DD-PBE0 on HSE06 geometries predicts that Hg on Al's site in wurtzite AlN (space group P63mc) (charge 0, spin 1/2, about C3v symmetry, nucleus: N with 4 Al at 1.91 to 1.92 Å, 5.25 Å from the atom with the most spin) has a ¹⁴N Fermi contact hyperfine constant of 4.77 MHz, a dipolar hyperfine coupling T of ¹⁴N (A∥ = A<sub>iso</sub> + 2T) of 1.41 MHz, a ¹⁴N NQCC of 0.22 MHz and an atomic spin population (Voronoi partitioning) of 0.027 electrons.